HSE06 run on tetragonal NiGePoO in P4/nmm, No. 129 finished: calculated band gap = 0.00 eV
HSE06 run on Na3CrH6 in R-3 finished: calculated band gap = 4.70 eV